Computed values

## SnS2 (R-3m), -1.2% uniaxial strain along [1-100]
rev-vdW-DF2 results
cell volume per atom: 23.3 Å^3/atom

## IrSbP (P2_1/c, no. 14), (001) plane strained biaxially by +0.8%
SevenNet-0 (machine-learned potential) results
cell volume per atom: 19.3 Å^3/atom

## CaBiSeS (R3m, no. 160)
WC results
cell volume per atom: 26.0 Å^3/atom

## C4H5N3Se (P-1, no. 2), P = 1.5 GPa
HSE06+D3 results
remark: doubtful: the cell isn't fully relaxed
cell volume per atom: 10.2 Å^3/atom

## Au2AgZn (P4/mmm)
DFT-PBEsol results
cell volume per atom: 16.0 Å^3/atom

## In2GeS5 (P1, no. 1)
DFT-PBEsol results
cell volume per atom: 27.3 Å^3/atom

## MgCd4Zn2Te7 (Imm2, no. 44)
MACE-MPA-0 (machine-learned potential) results
cell volume per atom: 34.4 Å^3/atom

## Cu2TiN2 (P-3m1, no. 164)
DFT (LDA) results
cell volume per atom: 9.6 Å^3/atom

## CoPtPd2Si5 (P3m1)
r2SCAN+SOC results
cell volume per atom: 15.2 Å^3/atom

## Ga3Sb4BN8 (P3m1, no. 156)
DFT-PBEsol results
cell volume per atom: 14.4 Å^3/atom

## Cu2CrGeSe4 (I-42m, no. 121)
PET-OMat-S (machine-learned potential) results
cell volume per atom: 22.6 Å^3/atom

## AgAuSnO2 (C2/c, no. 15)
DFT-PBEsol results
cell volume per atom: 16.3 Å^3/atom